Computed values

| crystal | system | method | remark | Co-H bond distance [Å] | lower end of the Co–Co bond-length range [Å] | maximum Co–Co bond length [Å] |
|---|---|---|---|---|---|---|
| bare (0001)-oriented cobalt surface | surface Co atom (bonded to H and 9 Co; level with the adsorbate-free surface's top heavy atom; one of 3 alike) beside reacted AlHMe2 (split into CH3Al (on Co), H (on Co) and CH3 (on Co)), 1.19 nm⁻² coverage | r²SCAN+rVV10 | other products may be lower | 1.74 | 2.41 | 2.49 |